Crystal & Space group & Functional & Remark & ρ_calc [g/cc] & Mean nearest-neighbor separation [Å] & a-axis lattice constant [Å] & Lattice parameter b [Å] & c [Å] & Mean bond length between the Co site and its 8 nearest neighbours [Å] \\
\hline
Ag4Co3Sr2 & Fmmm & PBEsol & not the ground state & 8.041 & 2.740 & 5.154 & 9.075 & 13.84 & 2.659 \\